Computed values

We ran r2SCAN on cleavage along the (110) plane of AlN (aluminum nitride) (No. 216) (both surfaces Al–N terminated, initial interplanar distance 1.54 Å at the cleavage plane) and found that its energy per unit area to pull the two half-crystals rigidly apart by 0.15 Å is 0.220 J m⁻², its energy per unit area to pull the two half-crystals rigidly apart by 0.3 Å is 0.736 J m⁻², its energy per unit area to pull the two half-crystals rigidly apart by 0.45 Å is 1.386 J m⁻², its energy per unit area to pull the two half-crystals rigidly apart by 0.52 Å is 1.705 J m⁻², its energy per unit area to pull the two half-crystals rigidly apart by 0.6 Å is 2.071 J m⁻² and its energy per unit area to pull the two half-crystals rigidly apart by 0.8 Å is 2.941 J m⁻².